Be₆GeO₈ [I4̄2m, tetragonal] was studied in DFT (r2SCAN), where its magnetic moment equals 0.0 μB/atom.
Within DFT (r2SCAN), RbTlAl₂O₄ [Pmn2₁, orthorhombic] is found to have a magnetic moment of 0.0 μB/atom.
SnSi₄N₆ [P2₁/m, monoclinic] was studied in DFT (r2SCAN), where its magnetic moment equals 0.0 μB/atom.
Within r2SCAN+D4, 2H-VTe₂ [P6₃/mmc, hexagonal] is found to have a magnetic moment of 0.0 μB/atom.
CuNbMo₂Se₆ [Cmc2₁, orthorhombic] was studied in hybrid DFT (HSE06), where its magnetic moment equals 0.0 μB/atom.
Li₄C₄Bi [R3̄m, rhombohedral] was studied in DFT (PBEsol), where its magnetic moment equals 0.0 μB/atom.
LuWB₄ [Pbam, orthorhombic] was studied in hybrid DFT (HSE06), where its magnetic moment equals 0.0 μB/atom.
Within r2SCAN+U, rock-salt MnO [Fm3̄m, cubic] is found to have a magnetic moment of 0.0 μB/atom.
AgIn2AlO5 [P-6m2] was studied in DFT (r2SCAN), where its magnetic moment equals 0.0 μB/atom.
Within DFT (r2SCAN), PdBe2 [P-62m] is found to have a magnetic moment of 0.0 μB/atom.
Ru₂AlGe [Fm3̄m, cubic] was studied in DFT (r2SCAN), where its magnetic moment equals 0.0 μB/atom.
RhGa₆ [C2/c, monoclinic] was studied in DFT (r2SCAN), where its magnetic moment equals 0.0 μB/atom.
Within r2SCAN+rVV10, Cs₃AsTe₃ [P2₁/c, monoclinic] is found to have a magnetic moment of 0.0 μB/atom.
Hf₃CS₂ [P6₃/mmc, hexagonal] was studied in DFT (r2SCAN), where its magnetic moment equals 0.0 μB/atom.
BaCrTeO₆ [C2, monoclinic] was studied in DFT (r2SCAN), where its magnetic moment equals 0.0 μB/atom.
Within DFT (r2SCAN), RuC [F-43m] is found to have a magnetic moment of 0.0 μB/atom.
Cs₃SrSiS₄I [P2₁, monoclinic] was studied in DFT (r2SCAN), where its magnetic moment equals 0.0 μB/atom.
Ni₄SiB [P2₁/m, monoclinic] was studied in DFT (r2SCAN), where its magnetic moment equals 0.0 μB/atom.
ZrNH [P2₁/m, monoclinic] was studied in DFT (r2SCAN), where its magnetic moment equals 0.0 μB/atom.
ScHO [F-43m] was studied in hybrid DFT (HSE06), where its magnetic moment equals 0.0 μB/atom.
HfTi₂GeN [Cmcm, orthorhombic] was studied in DFT (r2SCAN), where its magnetic moment equals 0.0 μB/atom.
Ba2Bi2TiNb2O12 [Fmm2] was studied in hybrid DFT (HSE06), where its magnetic moment equals 0.0 μB/atom.
Within r2SCAN+U+rVV10, TaVO₅ [P4/n, tetragonal] is found to have a magnetic moment of 0.0 μB/atom.
Within r2SCAN+rVV10, ordered Ga₂Te₁.₇₅Se₁.₂₅ [P1, triclinic] is found to have a magnetic moment of 0.0 μB/atom.
Y₂TaReB₈ [Pmc2₁, orthorhombic] was studied in DFT (r2SCAN), where its magnetic moment equals 0.0 μB/atom.
CsBaTaWO₆ [F4̄3m, cubic] was studied in DFT (r2SCAN), where its magnetic moment equals 0.0 μB/atom.
Within HSEsol, RbCuMg₃Te₄ [C2/m, monoclinic] is found to have a magnetic moment of 0.0 μB/atom.
Within DFT (PBEsol), Y₂PaRh₂ [C2/c, monoclinic] is found to have a magnetic moment of 0.0 μB/atom.
Within r2SCAN+rVV10, NbBi₂ [I4/mcm, tetragonal] is found to have a magnetic moment of 0.0 μB/atom.
Within r2SCAN+rVV10, AuSi₂P₃ [Cc, monoclinic] is found to have a magnetic moment of 0.0 μB/atom.
Within DFT (r2SCAN), ε-Zn(OH)₂ is found to have a magnetic moment of 0.0 μB/atom.
CaCu₃Se₃ [P6₃/mmc, hexagonal] was studied in r2SCAN+rVV10, where its magnetic moment equals 0.0 μB/atom.